First-principles data

At the PET-OMAD-S (machine-learned potential) level, ZnCd4Mg2Se7 [R3m] (+1% uniaxial strain along [0001]) shows an elastic strain energy of 0.492 meV per atom and a uniaxial tensile stress (negative in compression) of 0.600 GPa.
At the DFT-PBE level, Ag2K2SeTe [P4mm] (+2.4% uniaxial strain along [001], other dimensions held) shows an elastic strain energy of 1.780 meV per atom and a uniaxial tensile stress (negative in compression) of 0.752 GPa.